Computed values

DFT (r2SCAN) run on Cu3Cr4S8 (space group R3m) finished: copper 3d density of states at the Fermi energy per eV per copper atom = 0.45, chromium 3d density of states at the Fermi energy per eV per chromium atom = 0.26, sulfur 3p density of states at the Fermi energy per eV per sulfur atom = 0.33
DFT (r2SCAN) run on tetragonal Mn2Al (space group #139) finished: E_form = -0.19 eV per atom
DFT (r2SCAN) run on Fe2Co (space group Cmmm) finished: first-neighbor distance r(Fe–Co) = 2.45 Å, d_NN(Fe–Fe) = 2.46 Å
r2SCAN+U run on Li3Cr3SiO8 (space group R-3m) finished: average electron effective mass = 2.50 mₑ